Computed values

Calculations on F$_2$ adsorbed on Si-CH$_3$-terminated a-SiO$_2$ (4.1 Si-CH$_3$ nm⁻²) (molecular adsorption, coverage 0.69 nm⁻²) with r2SCAN+rVV10 (remark: one small patch, and a learned potential made the glass; at best metastable, as a reacted form is lower in r2SCAN+rVV10) yield an E$_{def}$(surface) of 0.00 eV, a ΔE$_{def}$ of the adsorbate of 0.00 eV, an adsorbate-slab interaction energy, excluding deformation energies of -0.19 eV, a change in nonlocal dispersion energy on adsorption of -0.10 eV, a zero-point vibrational energy difference upon adsorption of 0.01 eV and a maximum harmonic frequency of the adsorbate of 1002 cm⁻¹.